Calculated properties

Formula	System	Functional	Remark	Result
dried a-SiO2 with strained, exposed Si sites and 1.4 free OH/nm²	reaction BCl3 → BCl2* + Cl*, simulation cell cross-section 1.45 nm²	r2SCAN+rVV10	one patch of a glass that a learned potential made; the slab has a lower form	Bader charge on the reacting Si atom in the transition state 3.34 e; Bader charge on the reacting O atom in the transition state -1.62 e; Bader charge on the reacting B atom in the transition state 2.12 e; Bader charge on the reacting Cl atom in the transition state -0.72 e
amorphous Si3N4 with surface densities of 4.3 NH2 and 4.3 NH per nm²	reaction Mo(CO)6 → MoC6O6(NH2)* (in which the surface's Si-N bond parts, with what it took from the surface in brackets) at a full inhibitor layer of 1,2,4-triazole (bound by triazole + NH2* → C2H2N3* + NH3; 3.4 per nm²), less one molecule per cell,, simulation cell cross-section 1.16 nm²	r2SCAN+rVV10	one patch of a glass that a learned potential made; the slab has a lower form	Bader charge on the reacting Si atom in the transition state 3.17 e; Bader charge on the reacting N atom in the transition state -1.67 e; Bader charge on the reacting C atom in the transition state 0.90 e; Bader charge on the reacting O atom in the transition state -1.30 e